Computed values

Task: estimate the DFT (PBEsol) result for the (001) surface of NiAu8 (I4/mmm) (6.0 Å film).
Answer: calculated electronic band gap 0.00 eV

Q: What does r2SCAN meta-GGA give for Ru substituting for Co (site 3 of 4) in Ir3Co4 (R3m) (25% Ru)?
A: The DOS within ~0.4 eV of EF is 1.044 states/eV per atom, the spin polarization near the Fermi level is -26.41 %, the total magnetic moment per cell is 6.005 μ_B and the largest on-site spin moment is 1.944 μ_B.

Q: What does DFT (PBEsol) give for the (010) facet of Sc3SiSe2 (C2/c, No. 15) (11.4-Å-thick slab)?
A: The DOS within ~0.2 eV of EF is 0.561 states/eV per atom.

Task: estimate the r2SCAN meta-GGA result for the (11-20) facet of Sc2N (R-3m, No. 166) (9.6-Å-thick slab).
Answer: surface formation energy 1.78 J/m²

Task: estimate the PET-OMAD-S (machine-learned potential) result for Hg3SeTe2 (I-4m2).
Answer: mean atomic volume 32.7 Å^3/atom

Task: estimate the r2SCAN meta-GGA result for a neutral germanium-site vacancy (VGe) (site 1 of 2) in ordered Ge1.5Si1.5N4 (P3, No. 143) (calculated in a cell of 28 atoms) (remark: doubtful).
Answer: largest on-site spin moment 0.685 μ_B

Q: What does r²SCAN+rVV10 give for silicon-site tin (SnSi) in trimanganese silicide (Mn3Si) (Fm-3m, No. 225) (1 out of 8) (remark: doubtful: the cells may be in different spin or electronic states, so their differences needn't come from the stated change)?
A: The DOS within ~0.4 eV of EF is 0.664 states/eV per atom, the spin polarization near the Fermi level is 29.81 %, the total magnetic moment per cell is 56.61 μ_B and the largest on-site spin moment is 3.167 μ_B.

Task: estimate the DFT (PBEsol) result for the (100) facet of Ni2Pt4CoFe (I4/mmm, No. 139) (3.8-Å-thick slab).
Answer: nearest-neighbor distance averaged over all atoms 2.511 Å, slab thickness d between the centres of the outermost atoms 1.911 Å and minimum atomic pair distance r_min 2.498 Å